Calculated properties

* GeSi4 (space group I41/a), neutral Ge vacancy, 40-atom cell, Si-rich: r2SCAN (remark: doubtful: the cells may differ in a second way, such as a distortion that only some of them made, so their differences needn't come from the stated change) formation energy E_f 4.3 eV
* NbWRuCo5 (space group No. 25), neutral W vacancy defect, vs. pure elements, 32 atoms/cell: PET-OMat-S (machine-learned potential) formation energy E_f 3.2 eV
* ScIn2AlO6 (space group R3), neutral Al-on-In antisite (site 2 of 2), 40-atom cell, from the pure elements: PET-OMat-S (machine-learned potential) formation energy E_f -3.0 eV
* Ru2GaP (space group No. 123), neutral Ru vacancy defect, vs. pure elements, 32 atoms/cell: PET-OMAD-S (machine-learned potential) formation energy E_f 1.3 eV
* VTaC2 (space group No. 143), neutral C interstitial, vs. pure elements, 36 atoms/cell: optB88-vdW (remark: doubtful: it includes the strain energy of another functional's geometry) formation energy E_f 0.0 eV
* Ta4Co3 (space group No. 191), neutral Ta vacancy defect (15-fold site), supercell of 28 atoms, under cobalt-rich conditions: PBEsol formation energy E_f 3.4 eV
* Ni6Zn2C (space group No. 225), neutral Zn vacancy defect, vs. pure elements, 36 atoms/cell: HSE06 (remark: doubtful: it includes the strain energy of another functional's geometry) formation energy E_f 2.7 eV
* CaIr2SiGe (space group No. 107), neutral Ca vacancy defect, vs. pure elements, 25 atoms/cell: r2SCAN formation energy E_f 3.5 eV
* SrZrPd2 (space group No. 123), neutral Pd vacancy defect, vs. pure elements, 32 atoms/cell: SevenNet-l3i5 (machine-learned potential) formation energy E_f 1.8 eV
* ZrSnS3Te (space group No. 156), neutral S vacancy defect (site 2 of 3), vs. pure elements, 24 atoms/cell: OFR2 (remark: doubtful: it includes the strain energy of another functional's geometry) formation energy E_f 1.8 eV
* AgAsS (space group No. 62), neutral S vacancy defect, vs. pure elements, 48 atoms/cell: LDA (remark: doubtful: it includes the strain energy of another functional's geometry) formation energy E_f 1.6 eV
* MgWRh6 (space group P4/mmm), neutral W-on-Rh antisite (site 1 of 2), 32-atom cell, from the pure elements: HSE06 (remark: doubtful: it includes the strain energy of another functional's geometry) formation energy E_f 0.8 eV